First-principles data

amorphous InGaZnO4 cooled from the melt at 270 K/ps, Zn atom (bonded to 4 O; 3.24 Å from the defect) at an O vacancy holding one H (charge +1; as H on metal; the missing O was bonded to 2 In and 2 Zn; nearest metals Zn at 2.0 Å, Zn at 2.0 Å, In at 2.1 Å, Zn at 3.2 Å and Ga at 3.3 Å) by r2SCAN (remark: not checked against measurements; a learned potential made the glass; includes a lasting rearrangement of the glass; without the cell's charged background, about 0.2 eV higher per unit of positive charge; with the core hole its sign may differ) → initial-state zinc 1s core-electron binding energy minus its mean value in the film without defects -0.05 eV, change in the atom's initial-state Zn 1s binding energy on introducing the defect -0.03 eV